{"compound": "fourth transition state in the aqueous cleavage of the Ta-O bond of TaO(OH)2-OTaO(OH)2 (a cluster model of Ta2O5) by H2O2 (keeping its O-O bond)", "system": "3 further explicit waters, etchant at 1 mol/L, a path on which the metal first binds the new group; at this point: 2 H transfers", "method": "ωB97M-V/SMD//B3LYP-D4", "Wiberg bond order between the central Ta and the leaving O": 0.64, "partial charge on the central Ta from IAO population analysis [e]": 2.01, "IAO atomic charge on the departing O atom [e]": -0.84}
{"compound": "the third intermediate in the aqueous cleavage of the Ta-O bond of TaO(OH)2-OTaO(OH)2 (a cluster model of Ta2O5) by HF2⁻", "system": "3 further explicit waters, etchant at 1 mol/L, a path on which the metal first binds the new group; at this point: with the bond whole and a new group other than water on the metal", "method": "ωB97M-V/SMD//B3LYP-D4", "Wiberg bond order between the central Ta and the leaving O": 0.46, "partial charge on the central Ta from IAO population analysis [e]": 2.06, "IAO atomic charge on the departing O atom [e]": -0.82}